When S_N at the ISF on the (111) plane in aluminum nitride (AlN) [F-43m] (charge state +1) is calculated with PBEsol on rescaled r2SCAN geometries (VASP) (remark: not checked against measurements; uncertain by about 0.02 eV from the potential step across the fault), the segregation energy (on the site nearest the fault plane, negative if bound, from the side of the polar fault on which the guest's energy is lower) is 0.481 eV and the segregation energy (on the lowest site near the fault, negative if bound, from the side of the polar fault on which the guest's energy is lower) is -0.072 eV.
When O substituting for C at an extrinsic stacking fault (ESF) on (111) in silicon carbide (SiC) [F-43m] (charge state 0) is calculated with r2SCAN (remark: not checked against measurements; a lower structure may be missing), the segregation energy (on the site nearest the fault plane, negative if bound) is 0.488 eV, the segregation energy (on the lowest site near the fault, negative if bound) is 0.333 eV and the change in the fault energy per 1% of sites (estimated for a dilute random solution) is 35.9 mJ/m².
We ran PBEsol on r2SCAN geometries on Ta_Al at the (111) SISF in scandium trialuminide (Al3Sc) [Pm-3m] (R = 1/3[-1-12]) (remark: not checked against measurements) and found that its segregation energy (on the site nearest the fault plane, negative if bound) is -0.173 eV and its segregation energy (on the lowest site near the fault, negative if bound) is -0.171 eV.
We ran r2SCAN+rVV10 on rescaled rev-vdW-DF2 geometries on Hf substituting for one Si atom at a depth of 0.6 Å in Co/Si-terminated CoSi(100) (remark: the same calculation in rev-vdW-DF2 missed its lab check on pure metals; the slab may have a lower magnetic state) and found that its segregation energy (from the like site 4.4 Å deep, negative if this site is favored) is -0.94 eV.